With HSE06 hybrid DFT, we obtain for a Si dangling bond (backed by three N) near the interface of Si3N4 on the polar faces of Al0.25Ga0.75N (1.0 Å into the amorphous Si3N4 from interface 2, the N face, (000-1), of Al0.25Ga0.75N against Si3N4) (remark: one site in one model; this method missed its lab check; includes rebonding) a Franck–Condon (vertical) charge transition level, 0 → +1, above the Al₀.₂₅Ga₀.₇₅N valence band edge of 1.29 eV, an E_rel (q: 0 → +1, after the vertical transition) of 1.94 eV and a mass-weighted structural difference between the equilibrium geometries in charge states +1 and 0 of 8.1 amu^½ Å.